DFT results

AuMgCuZn (F-43m, cubic), constrained to the AuAgCuZn lattice by DFT-LDA → density of states within about 0.2 eV of the Fermi level 0.261 states/eV per atom, mean Fermi velocity 12.63 10⁵ m/s